Computed values

[DFT-HSE06] 3C-carborundum (F-43m, No. 216), substitutional silver impurity at the silicon site: highest stable charge = 1 e
[r²SCAN with HSE06 band edges] rutile TiO2 (P42/mnm), Ni on Ti's site (remark: a further charge may be stable; this method missed its lab check): highest stable charge = 0.00 e, lowest stable charge = -2 e